Simulation summary

compound & case & functional & remark & result \\
\hline
clean (110) facet of RuO2 & ordered monolayer of the thiol C8H18S (R-SH → RS* + H*, R = octyl, H* on a surface anion), 2-molecule cell, 3.4 molecules/nm² & r2SCAN+rVV10 on rev-vdW-DF2 geometries & this kind of calculation missed its lab check; r2SCAN+rVV10's magnetism here may be an artefact; such changes were mostly too negative; without spin, though the layer may be magnetic & work function difference (coated minus uncoated) -0.75 eV \\
SiMe3(NMe2) adsorbed on fluorinated α-Al2O3(0001), with 5.1 terminal F and 5.1 bridging F per nm² & associative (non-dissociative) adsorption at 0.73 nm⁻² & ωB97M-V//r2SCAN+rVV10 & not checked against measurements; a bond of the surface opens & adsorption energy (negative if bound) -1.71 eV \\